DFT results

trigonal cesium zirconium chloride Cs2ZrCl6 [P-3m1]; GGA-PBEsol; isotropic shear modulus μ (Hill approximation): 6.61 GPa; isotropic Young's modulus in the Voigt–Reuss–Hill (VRH) scheme: 16.98 GPa; elastic stiffness c11: 28.72 GPa; elastic stiffness c12: 9.88 GPa; elastic stiffness c13: 5.95 GPa
trigonal intermetallic EuLaPt2Zn2 [P-3m1]; MACE-MPA-0 (machine-learned potential); isotropic shear modulus μ (Hill approximation): 17.76 GPa; isotropic Young's modulus in the Voigt–Reuss–Hill (VRH) scheme: 48.85 GPa; elastic stiffness c11: 112.4 GPa; elastic stiffness c12: 88.28 GPa; elastic stiffness c13: 44.21 GPa; elastic stiffness c33: 64.90 GPa
YZr3 [P-6m2]; PET-OMat-S (machine-learned potential); isotropic shear modulus μ (Hill approximation): 39.62 GPa; isotropic Young's modulus in the Voigt–Reuss–Hill (VRH) scheme: 100.8 GPa; elastic stiffness c11: 127.3 GPa; elastic stiffness c12: 50.44 GPa; elastic stiffness c13: 40.52 GPa; elastic stiffness c33: 148.2 GPa
orthorhombic Sr4NiPtCu2P4 [Imm2]; GGA-PBEsol; isotropic shear modulus μ (Hill approximation): 47.14 GPa; isotropic Young's modulus in the Voigt–Reuss–Hill (VRH) scheme: 118.9 GPa; highest zone-center phonon frequency of the computed cell: 336.8 cm^-1; alloy formation enthalpy from the P-6m2 parent compounds Sr2NiCuP2 and Sr2PtCuP2: -6.015 meV/atom; Poisson's ratio (Hill): 0.261; polycrystalline longitudinal sound velocity: 4.987 km s⁻¹
Sc2GeS [R-3m]; PET-OMAD-S (machine-learned potential); isotropic shear modulus μ (Hill approximation): 47.00 GPa; isotropic Young's modulus in the Voigt–Reuss–Hill (VRH) scheme: 119.1 GPa; elastic stiffness c11: 134.4 GPa; elastic stiffness c12: 50.19 GPa; elastic stiffness c13: 62.68 GPa; elastic stiffness c33: 150.3 GPa
LiCa2AgBr6 [R3]; GGA-PBEsol; isotropic shear modulus μ (Hill approximation): 8.77 GPa; isotropic Young's modulus in the Voigt–Reuss–Hill (VRH) scheme: 23.89 GPa; elastic stiffness c11: 39.40 GPa; elastic stiffness c12: 22.87 GPa; elastic stiffness c13: 23.57 GPa
Ca2AuO2Br [R-3m]; PET-MAD-S 1.6 (machine-learned potential); isotropic shear modulus μ (Hill approximation): 24.13 GPa; isotropic Young's modulus in the Voigt–Reuss–Hill (VRH) scheme: 64.10 GPa; elastic stiffness c11: 102.7 GPa; elastic stiffness c12: 48.85 GPa; elastic stiffness c13: 35.51 GPa; elastic stiffness c33: 113.9 GPa
CuAlSeTe [Cc]; PET-OMAD-S (machine-learned potential); isotropic shear modulus μ (Hill approximation): 24.02 GPa; isotropic Young's modulus in the Voigt–Reuss–Hill (VRH) scheme: 63.78 GPa; Poisson's ratio (Hill): 0.328; polycrystalline longitudinal sound velocity: 4.267 km s⁻¹; S-wave velocity of the polycrystalline material: 2.161 km s⁻¹; Debye temperature ΘD from the average sound velocity: 250.1 K
trigonal Sr3SeTe2 [P-3m1]; PET-OMAD-S (machine-learned potential); isotropic shear modulus μ (Hill approximation): 22.72 GPa; isotropic Young's modulus in the Voigt–Reuss–Hill (VRH) scheme: 56.61 GPa; elastic stiffness c11: 66.11 GPa; elastic stiffness c12: 19.87 GPa; elastic stiffness c13: 26.23 GPa; elastic stiffness c33: 57.19 GPa
monoclinic ordered Ge0.75Sn0.25O2 [P2/m]; GGA-PBEsol; isotropic shear modulus μ (Hill approximation): 117.1 GPa; isotropic Young's modulus in the Voigt–Reuss–Hill (VRH) scheme: 298.3 GPa; Poisson's ratio (Hill): 0.274; polycrystalline longitudinal sound velocity: 7.684 km s⁻¹; S-wave velocity of the polycrystalline material: 4.289 km s⁻¹
tetragonal lead mercury telluride Pb3HgTe4 [P4/mmm]; GFN1-xTB (tight binding); isotropic shear modulus μ (Hill approximation): 43.83 GPa; isotropic Young's modulus in the Voigt–Reuss–Hill (VRH) scheme: 112.7 GPa; elastic stiffness c11: 149.7 GPa; elastic stiffness c12: 119.0 GPa; elastic stiffness c13: -1.56 GPa; elastic stiffness c33: 258.4 GPa
monoclinic InSiTe3 [C2/m]; rVV10; isotropic shear modulus μ (Hill approximation): 12.51 GPa; isotropic Young's modulus in the Voigt–Reuss–Hill (VRH) scheme: 32.35 GPa; Poisson's ratio (Hill): 0.293
orthorhombic intermetallic TiV2Sn [Ama2]; SevenNet-0 (machine-learned potential) (remark: doubtful: the cell is unstable against strain in DFT); isotropic shear modulus μ (Hill approximation): 43.47 GPa; isotropic Young's modulus in the Voigt–Reuss–Hill (VRH) scheme: 118.1 GPa; Poisson's ratio (Hill): 0.359; polycrystalline longitudinal sound velocity: 5.330 km s⁻¹; S-wave velocity of the polycrystalline material: 2.502 km s⁻¹; Debye temperature ΘD from the average sound velocity: 332.4 K
triclinic lutetium scandium tantalum oxide Lu2Sc4TaO12 [P1]; MACE-MPA-0 (machine-learned potential); isotropic shear modulus μ (Hill approximation): 69.38 GPa; isotropic Young's modulus in the Voigt–Reuss–Hill (VRH) scheme: 181.3 GPa; highest zone-center phonon frequency of the computed cell: 738.1 cm^-1; alloy formation enthalpy from the R-3 parent compounds Sc6TaO12 and Lu6TaO12: -0.615 meV/atom; Poisson's ratio (Hill): 0.306; polycrystalline longitudinal sound velocity: 6.197 km s⁻¹
cubic intermetallic Mn3Pb [Pm-3m]; SevenNet-0 (machine-learned potential) (remark: not the ground state); isotropic shear modulus μ (Hill approximation): 44.66 GPa; isotropic Young's modulus in the Voigt–Reuss–Hill (VRH) scheme: 112.4 GPa; elastic stiffness c11: 103.0 GPa; elastic stiffness c12: 64.73 GPa; elastic stiffness c44: 77.80 GPa; Poisson's ratio (Hill): 0.258
tetragonal ordered Hf0.5Ti1.5MoPt [I4mm]; MACE-MPA-0 (machine-learned potential); isotropic shear modulus μ (Hill approximation): 60.24 GPa; isotropic Young's modulus in the Voigt–Reuss–Hill (VRH) scheme: 161.9 GPa; highest zone-center phonon frequency of the computed cell: 243.9 cm^-1; alloy formation enthalpy from the P4/mmm parent compounds Hf2MoPt and Ti2MoPt: 17.48 meV/atom; Poisson's ratio (Hill): 0.344; polycrystalline longitudinal sound velocity: 4.704 km s⁻¹
tetragonal ordered Ga0.2Al0.8Sb [I-4]; PET-MAD-S 1.6 (machine-learned potential); isotropic shear modulus μ (Hill approximation): 26.36 GPa; isotropic Young's modulus in the Voigt–Reuss–Hill (VRH) scheme: 67.36 GPa; elastic stiffness c11: 79.96 GPa; elastic stiffness c12: 32.52 GPa; elastic stiffness c13: 39.11 GPa; elastic stiffness c33: 73.39 GPa
orthorhombic ordered Ga0.6In0.4As0.8Sb0.2 [Imm2]; GGA-PBEsol; isotropic shear modulus μ (Hill approximation): 31.37 GPa; isotropic Young's modulus in the Voigt–Reuss–Hill (VRH) scheme: 79.90 GPa; Poisson's ratio (Hill): 0.274; Vickers hardness predicted by an empirical model: 4.737 GPa; polycrystalline longitudinal sound velocity: 4.277 km s⁻¹; S-wave velocity of the polycrystalline material: 2.388 km s⁻¹
tetragonal intermetallic AgCuAl6 [P4/mmm]; EAM (force field); isotropic shear modulus μ (Hill approximation): 35.07 GPa; isotropic Young's modulus in the Voigt–Reuss–Hill (VRH) scheme: 94.54 GPa; elastic stiffness c11: 152.0 GPa; elastic stiffness c12: 69.92 GPa; elastic stiffness c13: 86.94 GPa; elastic stiffness c33: 140.8 GPa
tetragonal scandium platinum bismuth antimonide Sc2Pt2BiSb [P-4m2]; r²SCAN; isotropic shear modulus μ (Hill approximation): 53.40 GPa; isotropic Young's modulus in the Voigt–Reuss–Hill (VRH) scheme: 139.0 GPa; highest zone-center phonon frequency of the computed cell: 248.4 cm^-1; alloy formation enthalpy from the F-43m parent compounds ScPtSb and ScPtBi: 1.777 meV/atom; Poisson's ratio (Hill): 0.301; polycrystalline longitudinal sound velocity: 4.299 km s⁻¹
tetragonal AgGa3As2Se2 [P-4m2]; LDA; isotropic shear modulus μ (Hill approximation): 28.18 GPa; isotropic Young's modulus in the Voigt–Reuss–Hill (VRH) scheme: 74.70 GPa; elastic stiffness c11: 116.2 GPa; elastic stiffness c12: 37.16 GPa; elastic stiffness c13: 58.22 GPa; elastic stiffness c33: 102.0 GPa
ZrHfMo [I4mm]; MACE-MPA-0 (machine-learned potential); isotropic shear modulus μ (Hill approximation): 31.02 GPa; isotropic Young's modulus in the Voigt–Reuss–Hill (VRH) scheme: 85.49 GPa; elastic stiffness c11: 185.8 GPa; elastic stiffness c12: 91.31 GPa; elastic stiffness c13: 86.52 GPa; elastic stiffness c33: 153.8 GPa
VNiSi [Imma]; SevenNet-l3i5 (machine-learned potential); isotropic shear modulus μ (Hill approximation): 96.60 GPa; isotropic Young's modulus in the Voigt–Reuss–Hill (VRH) scheme: 255.1 GPa; Poisson's ratio (Hill): 0.320; polycrystalline longitudinal sound velocity: 7.619 km s⁻¹; S-wave velocity of the polycrystalline material: 3.917 km s⁻¹; Debye temperature ΘD from the average sound velocity: 568.7 K
delafossite AgAlO2 [R-3m]; GGA-PBEsol; isotropic shear modulus μ (Hill approximation): 63.69 GPa; isotropic Young's modulus in the Voigt–Reuss–Hill (VRH) scheme: 170.0 GPa; elastic stiffness c11: 303.0 GPa; elastic stiffness c12: 86.79 GPa; elastic stiffness c13: 73.79 GPa